First-principles data

According to HSE, a F–N defect pair (F_O–N_O) in anatase (titania) (charge +1, spin 1/2, about Cs symmetry, nucleus: Ti with 4 O at 1.81 to 1.98 Å, 1 N at 2.05 Å and 1 F at 2.12 Å, 2.05 Å from the atom with the most spin) (remark: this charge is never the stable one) has an isotropic part of the ⁴⁷Ti hyperfine tensor of 4.99 MHz, a ⁴⁷Ti anisotropic hyperfine coupling b (A∥ = a + 2b) of 0.46 MHz, a ⁴⁷Ti quadrupolar coupling constant of 30.4 MHz, a η of 0.04, a site spin magnetisation (Voronoi-cell integration) of 0.007 electrons and a spin-up minus spin-down s occupation in the atom's PAW sphere of -0.001 electrons.